Simulation summary

the product complex of the gas-phase reaction Si(OCH3)3(CH2CH2CH3) + SiCl(OSiH3)3 → SiCl(OCH3)2(CH2CH2CH3) + Si(OCH3)(OSiH3)3, singlet; second reactant: a molecular model of a chloride; surface modeled: silica
functional: ωB97X-D3(BJ)
entropy relative to the separated reactants at 298 K and 1 bar: -207.8 J/(mol K)
Hirshfeld fragment charge (first reactant): 0.08 e

encounter complex in the gas-phase protolytic reaction of InF2I with HI yielding InFI2 and HF, singlet
functional: ωB97X-D3(BJ)
entropy relative to the separated reactants at 298 K and 1 bar: -116.5 J/(mol K)
Hirshfeld fragment charge (first reactant): -0.30 e